We ran PET-OMat-S (machine-learned potential) on ordered In₀.₂₅Ga₀.₇₅P₀.₇₅Sb₀.₂₅ (space group P3m1, #156) (biaxial ε∥ = -1.6%, (11-20) plane) (remark: without LO-TO splitting) and found that its top optical phonon is 359 cm⁻¹.
We ran MS-B86bl on NiMoZrSi₃ (space group Amm2, #38) and found that its energy of formation is -0.4 eV per atom.
We ran MS-B86bl on PtCo₃ (space group Pm-3m, #221) and found that its energy of formation is -0.1 eV per atom.
When rock-salt KCl (space group Fm-3m) (on the lattice of TlCl) is calculated with DFT-PBEsol, the mean electron mass is 0.44 electron masses. Experimentally, unstrained KCl (Fm-3m) has an electron mass of 0.922 m_e (polaron mass, cyclotron resonance).
We ran PET-OMat-S (machine-learned potential) on SrMg2PtGe (space group I4mm) and found that its volume is 23 Å³ per atom.
We ran DFT-r2SCAN on Zr₃S₄Se₂ (space group Cm, #8) (remark: doubtful: it includes the strain energy of another functional's geometry) and found that its energy of formation is -1.7 eV per atom.
When BeHg₂MgTe₄ (space group P-4m2, #115) is calculated with HISS, the calculated smallest direct gap is 1.770 eV and the hole mass (harmonic mean over directions) is 0.239 m_e.
When Al₂GaN₃ (space group I-4m2, #119) (+0.8% uniaxial deformation along [100]) is calculated with DFT-r2SCAN (remark: without LO-TO splitting), the top optical phonon is 783 cm⁻¹.
When HgCu₂GeTe₂SSe (space group Cm, #8) ([001] axis strained by +2.4%, remaining dimensions unchanged) is calculated with DFT-PBEsol, the density of states within about 0.2 eV of the Fermi level is 0.110 states/eV per atom, the energy relative to the unstrained cell is 4.181 meV/atom and the uniaxial stress, positive in tension is 2.244 GPa.
When Sn₂LiI₅ (space group C2, #5) ([100] axis strained by +2%, remaining dimensions unchanged) is calculated with mBEEF, the calculated band gap is 1.7 eV.
When CdHgSeS (space group Cc) is calculated with Stillinger-Weber (force field), the bulk modulus is 58 GPa.
We ran DFT-PBEsol on Sn₂YLa (space group Amm2, #38) (remark: without LO-TO splitting) and found that its top optical phonon is 161 cm⁻¹.
We ran HSE12s+SOC on VRu3O8 (space group Immm) and found that its calculated band gap is 0.0 eV.
When In₂Ni₃PdZr₂ (space group P-4m2, #115) is calculated with SCAN+rVV10, the density of states within about 0.2 eV of the Fermi level is 0.700 states/eV per atom.
We ran MACE-MPA-0 (machine-learned potential) on SnZrHfC (space group P6₃mc, #186) and found that its bulk modulus is 164 GPa.
When ordered GaP₀.₂₅As₀.₅Sb₀.₂₅ (space group R3m, #160) is calculated with M08-HX, the calculated band gap is 2.9 eV.